Computed values

crystal, symmetry, system, method, remark, result
otherwise unpassivated InN(112̄0) surface, -, "reaction CH3* + H* → CH4(g) (recombinative desorption) at two bonded surface atoms (In-CH3 and N-H), 1.40 nm² slab cell", r²SCAN+rVV10, not checked against measurements; the surface rearranged as it relaxed, ΔE_rxn (separated products) 1.05 eV; reaction energy with products still adsorbed 0.75 eV; energy required to desorb the gaseous product 0.30 eV
hydroxylated (0001) surface of hexagonal La₂O₃ with 10.0 OH groups per nm², -, "O atom (in CHO2; bonded to C; accepting an H bond from O) of reacted HCOOH (split into CHO2 (on La) and H (on O)), 0.83 nm⁻² coverage", r²SCAN ΔSCF on r²SCAN+rVV10 geometries, "its lab check passed, but had no case like this; one of several forms of this termination; the surface is metastable, as it has a lower form; the substrate's O line converged slowly; other products may be lower; a little less sure, as it converged slowly", O 1s relative binding energy (substrate line set to zero) 3.07 eV; screening component of the substrate-referenced oxygen 1s binding-energy shift 1.77 eV
ZrSiO₄ (zirconium silicate), No. 141, "Y–vacancy complex (Y_Zr–V_O), charge 0, spin 1/2, about Cs symmetry, nucleus: Y with 7 O at 2.17 to 2.37 Å, part of the defect, 3.7 Å from the atom with the most spin", hybrid DFT (HSE06), this charge is never the stable one, spin density integrated over the atom's Voronoi cell 0.062 electrons; s-projected spin magnetization within the atom's PAW sphere 0.002 electrons; site-projected net spin of p character (PAW sphere) 0.012 electrons; atomic d spin population ρd (PAW sphere) 0.017 electrons; f-electron spin density integrated over the atomic PAW sphere 0.002 electrons
gas-phase dissociation Sb(NEtMe)2(OH) → Sb(NEtMe)(OH) + NEtMe, -, -, PBE0-D3(BJ)//ωB97X-D3(BJ), not checked against measurements, bond dissociation energy D_0 2.29 eV
monoclinic HfO2, P21/c, "W on Hf's site next to a vacancy of O, charge +1, spin 1/2, on the O site with 4 Hf at a mean 2.20 Å, about C1 symmetry, nucleus: O with 1 W at 1.94 Å and 2 Hf at 2.13 to 2.16 Å, 1.94 Å from the atom with the most spin", r²SCAN on HSE06 geometries, "the sign means little, as η is near 1", e²qQ/h for ¹⁷O 2.38 MHz
a-InGaZnO (In:Ga:Zn = 2:3:1), -, "Ga atom (bonded to 4 O; 3.08 Å from the defect) at an O vacancy holding one H (charge -1; as H on metal; the missing O was bonded to 1 In, 1 Ga and 1 Zn; nearest metals In at 1.8 Å, Zn at 2.1 Å, Ga at 2.3 Å, In at 3.2 Å and In at 3.3 Å)", HSE06 on r²SCAN geometries, "such values missed their lab check; a learned potential made the glass; it may ionize in a larger cell; metals trap two of the electrons, and in HSE06 such forms are almost never as stable as charge +1; includes a lasting rearrangement of the glass", C_Q (e²qQ/h) of ⁷¹Ga -16.8 MHz
α-cristobalite SiO2(101) with 4.9 single silanols per nm², -, "etch step (*O)3Si(SH) + HF(g) + H2O(g) → (*O)3SiF + H2O(g) + H2S(g) (HF replacing SH, with H2O as the proton's relay), 1.63 nm² cell", transition-state theory on HSE06-D3(BJ)//r²SCAN+rVV10 with a CCSD(T) cluster correction, r2SCAN+rVV10 missed its lab check on barriers, log10 of the rate constant in s⁻¹ for reaction from the adsorbed state at 25 °C -12.7; log10 of the rate constant in s⁻¹ for reaction from the adsorbed state at 250 °C -2.2; log10 of the rate constant in s⁻¹ for reaction from the adsorbed state at 600 °C 3.3
zinc-blende InP, F-43m, "N on P's site next to a vacancy of P, charge -1", DFT (r2SCAN), "such values missed their lab check, which had only other elements; one k-point can split like atoms by about 0.3 eV", "P 2p BE(defective) − BE(pristine), initial state only, single atom, higher-valued of 2 kinds of site at 3.3 Å from the defect centre -0.07 eV; initial-state P 2p core-level shift ΔEB with respect to the perfect crystal for the atom at 3.5 Å from the defect centre -0.34 eV; initial-state P 2p core-level shift ΔEB with respect to the perfect crystal for the atom at 3.6 Å from the defect centre -0.38 eV; initial-state In 3d core-level binding-energy shift relative to the perfect crystal, averaged over 2 atoms 4.1 Å from the defect center -0.02 eV; initial-state In 3d core-level shift ΔEB with respect to the perfect crystal for the atom at 4.5 Å from the defect centre -0.35 eV; initial-state P 2p core-level shift ΔEB with respect to the perfect crystal for the atom at 4.6 Å from the defect centre -0.22 eV"
low-density non-crystalline InGaZnO₄ (mass density 5.24 g/cm³), -, "O atom (neighbours In at 2.12 Å (which has 4 O), In at 2.15 Å (5 O), Zn at 2.15 Å (4 O); 2.22 Å from the defect) at an O vacancy (charge +2; the missing O was bonded to 1 In, 1 Ga and 1 Zn; nearest metals In at 1.8 Å, Zn at 2.1 Å, Ga at 2.5 Å, Zn at 2.8 Å and Zn at 3.1 Å), spectral broadening 1 eV, measured ZnO peak used as the energy calibration standard", r²SCAN with half a core hole, such values missed their lab check; a learned potential made the glass; includes a lasting rearrangement of the glass, "O K-edge absorption onset at a cross section of 0.25 Mb 530.70 eV; absorption-weighted mean photon energy ⟨E⟩ at the O K edge from 528 to 548 eV 537.77 eV; O K-edge XAS peak position (1st of 3 peaks) 532.8 eV; E_peak (O K-edge XAS, 2nd of 3 peaks) 536.1 eV; O K-edge photoabsorption peak location (no. 3 of 3) 540.3 eV"
O interstitial in amorphous Ga-Zn-O (Ga:Zn = 2:1), -, site average, HISS, a learned potential made the glass; not checked against measurements; a lower hop is often missed, "lowest single-hop barrier (charge -2, the spare oxide ion moves on) 1.03 eV"
"grain-boundary Zn in bcc W, S3 (112)[11̄0] symmetric tilt boundary", -, A = 0.74 nm² per solute, DFT (r2SCAN), only its sign was checked against measurements, "Rice-Wang embrittlement energy per solute atom, signed negative for embrittlers and positive for cohesion enhancers, solute at its lowest-energy site on either fracture surface -1.43 eV; ΔW_sep per unit area with the solute on its preferred fracture surface, at the most stable site -0.31 J m⁻²"
RuAl (ruthenium aluminide), No. 221, "Ti-N pair (Ti on Al's site and interstitial N), CsCl structure type, 108-site supercell model, r = 4.51 Å, 1 common host neighbor, N next to 2 Al and 4 Ru", RPBE on rescaled r²SCAN geometries, not checked against measurements, binding energy of the complex (positive if association is favoured) -0.001 eV